Simulation summary

The As_{Si}–Sc_{Si} pair in 4H-CSi (4H, q = 0, Si site with 4 C at 1.89–1.90 Å and Si site with 4 C at 1.88–1.89 Å) was studied in r²SCAN (remark: such values missed their lab check), where its ΔEB(Si 2p) w.r.t. perfect bulk (initial-state approx., 1 atom, 4.0 Å from defect center) equals 0.17 eV, its Si 2p core-electron binding energy shift ΔCEBE referenced to defect-free bulk (initial-state model, mean of 2 atoms at a distance of 4.1 Å from the defect centre) equals -0.21 eV, its ΔEB(C 1s) w.r.t. perfect bulk (initial-state approx., 1 atom, 4.4 Å from defect center) equals 0.15 eV and its ΔEB(Si 2p) w.r.t. perfect bulk (initial-state approx., 1 atom, 4.6 Å from defect center) equals -0.23 eV.
The La_{Hf}–P_{Si} pair in hafnon (HfO4Si) (q = -2) was studied in r²SCAN (remark: such values missed their lab check; the frozen core may make Si's shifts 10 to 20% too large), where its ΔEB(Si 2p) w.r.t. perfect bulk (initial-state approx., 1 atom, 3.1 Å from defect center) equals -0.48 eV.